Computed values

r²SCAN run on Ti2Pd2In (P4/mbm) finished: saturation magnetic polarisation Js = 0.020 T, spin polarization of the density of states at the Fermi level = 19 %
r2SCAN+U run on NiO6PaRa2 (Fm-3m) finished: saturation magnetic polarisation Js = 0.077 T, spin polarization of the density of states at the Fermi level = 100 %
r2SCAN+rVV10 run on C12H12CuN8 (P-1) finished: saturation magnetic polarisation Js = 0.037 T
r2SCAN+U run on monoclinic F6Na3V finished: saturation magnetic polarisation Js = 0.19 T
r²SCAN run on Ba3InO9Ti2 (P-3m1) finished: saturation magnetic polarisation Js = 0.057 T, spin polarization of the density of states at the Fermi level = -98 %
r²SCAN run on Ti6Mn5Pt (Immm) finished: saturation magnetic polarisation Js = 0.17 T, spin polarization of the density of states at the Fermi level = -74 %
r2SCAN+U run on Sr3YbMn2O8 (Amm2) finished: saturation magnetic polarisation Js = 0.39 T, spin polarization of the density of states at the Fermi level = 100 %
r²SCAN run on epsilon-Co (P4_132) finished: saturation magnetic polarisation Js = 1.94 T, spin polarization of the density of states at the Fermi level = -68 %; vs measured: Co (P63/mmc): saturation magnetisation 1.8 T (0 K)
r2SCAN+rVV10 run on K2Cr2UTe6 (C2/m) finished: saturation magnetic polarisation Js = 0.26 T
r2SCAN+U run on Tl2Cu3CrF12 (C2/m) finished: saturation magnetic polarisation Js = 0.044 T, spin polarization of the density of states at the Fermi level = 100 %
r²SCAN run on Cs2ScW3O12 (R-3m) finished: saturation magnetic polarisation Js = 0.041 T, spin polarization of the density of states at the Fermi level = -100 %
r²SCAN run on Pd3Pt4Ag2 (P3m1) finished: saturation magnetic polarisation Js = 0.001 T, spin polarization of the density of states at the Fermi level = -1 %